{"formula": "Hf3Cr2C2N3", "sg": "R3m", "case": "S substituting for N (site 1 of 3), 1 in 12", "xc": "HISS", "maximum local spin moment [μB]": 2.707}
{"formula": "LiAg3Br4", "sg": "I-42m", "case": "neutral Ag vacancy (site 2 of 2), 32-atom cell", "xc": "r²SCAN", "average outward displacement of the defect's nearest neighbors [Å]": -0.154, "maximum displacement of a host atom from its unrelaxed position [Å]": 0.214}